Simulation summary

trigonal CeCuSnH [P3̄m1] by SevenNet-l3i5+D3(BJ) (machine-learned potential) (remark: without LO-TO splitting) → maximum zone-center phonon frequency (no LO-TO splitting) 1078 cm^-1
Sc3Ga2Al3N8 [Cm] by LDA → harmonic mean of the directional hole effective masses 0.480 m_e